First-principles data

Pd in an interstitial position (Pd_i) in beta-silicon nitride was studied in r2SCAN with HSE06 band edges, where its ZPL (e⁻ capture at q = +1) equals 3.70 eV, its mean energy of the phonons coupled to electron capture by a center of charge +1 equals 77 meV, its luminescence band maximum for radiative capture of an electron by the defect with charge +1 equals 2.95 eV and its FWHM at room temperature of the luminescence from electron capture by a centre of charge +1 equals 0.59 eV.
Within r2SCAN with HSE06 band edges, interstitial Hf (Hf_i) in Hf3O3N2 (space group Cmcm) (remark: further charges may be stable) is found to have a 0–0 transition energy for hole capture starting from charge state +3 of 2.73 eV, a reorganisation energy λ for hole capture by a centre of charge +3 of 0.80 eV, a mean phonon energy of the q → q + 1 hole-capture transition with q = +3 of 59 meV, a lower limit on the Huang–Rhys factor for hole capture by a center of charge +3 of 13.7, a crossing-point barrier for nonradiative multiphonon hole capture by the center in charge state +3 of 1.16 eV and a peak photon energy emitted if hole capture by the +3 charge state is radiative of 1.93 eV.
A C atom occupying a N lattice site (CN) in sinoite (disilicon dinitride oxide) was studied in r2SCAN with HSE06 band edges, where its ZPL (e⁻ capture at q = 0) equals 3.82 eV, its relaxation energy for electron capture in charge state 0 equals 0.96 eV, its mean energy of the phonons coupled to electron capture by a center of charge 0 equals 99 meV, its Huang–Rhys factor S (lower bound, electron capture, q = 0) equals 9.7, its classical electron capture barrier ΔE_b (initial charge 0) equals 2.14 eV and its luminescence band maximum for radiative capture of an electron by the defect with charge 0 equals 2.86 eV.
Within r2SCAN+rVV10 with HSE06 band edges, a La-on-Mg antisite (LaMg) in La-Mg-Bi compound LaMg3Bi3 (space group R-3) is found to have a 0–0 transition energy for hole capture starting from charge state 0 of 0.70 eV, a reorganisation energy λ for hole capture by a centre of charge 0 of 0.15 eV, a mean phonon energy of the q → q + 1 hole-capture transition with q = 0 of 15 meV, a lower limit on the Huang–Rhys factor for hole capture by a center of charge 0 of 10.1, a crossing-point barrier for nonradiative multiphonon hole capture by the center in charge state 0 of 0.51 eV and a peak photon energy emitted if hole capture by the 0 charge state is radiative of 0.55 eV.
H in an interstitial position (H_i) in barium diselenide (BaSe2) (space group C2/c) was studied in r2SCAN+rVV10 with HSE06 band edges, where its 0–0 transition energy for hole capture starting from charge state 0 equals 0.90 eV and its reorganisation energy λ for hole capture by a centre of charge 0 equals 0.62 eV.
Within r2SCAN with HSE06 band edges, a Bi-on-Ba antisite (BiBa) in Bi2BaB4O10 (space group P2_1/c) (remark: further charges may be stable) is found to have a 0–0 transition energy for hole capture starting from charge state 0 of 2.83 eV, a reorganisation energy λ for hole capture by a centre of charge 0 of 1.33 eV, a mean phonon energy of the q → q + 1 hole-capture transition with q = 0 of 53 meV, a crossing-point barrier for nonradiative multiphonon hole capture by the center in charge state 0 of 0.43 eV, a peak photon energy emitted if hole capture by the 0 charge state is radiative of 1.51 eV and an emission linewidth at room temperature for hole capture by the 0 charge state of 0.71 eV.
Within r2SCAN with HSE06 band edges, a Ge-on-Mg antisite (GeMg) in MgAg2GeS4 (space group I-4) (remark: further charges may be stable) is found to have a ZPL (e⁻ capture at q = +1) of 1.33 eV, a relaxation energy for electron capture in charge state +1 of 0.56 eV, a mean energy of the phonons coupled to electron capture by a center of charge +1 of 29 meV, a classical electron capture barrier ΔE_b (initial charge +1) of 0.26 eV, a luminescence band maximum for radiative capture of an electron by the defect with charge +1 of 0.76 eV and a FWHM at room temperature of the luminescence from electron capture by a centre of charge +1 of 0.42 eV.
An O vacancy defect (VO) in prilocaine (C13H20N2O) (space group P-1) was studied in r2SCAN+rVV10 with HSE06 band edges (remark: further charges may be stable), where its 0–0 transition energy for hole capture starting from charge state -1 equals 3.18 eV, its reorganisation energy λ for hole capture by a centre of charge -1 equals 0.54 eV, its mean phonon energy of the q → q + 1 hole-capture transition with q = -1 equals 137 meV, its crossing-point barrier for nonradiative multiphonon hole capture by the center in charge state -1 equals 3.22 eV, its peak photon energy emitted if hole capture by the -1 charge state is radiative equals 2.64 eV and its emission linewidth at room temperature for hole capture by the -1 charge state equals 0.64 eV.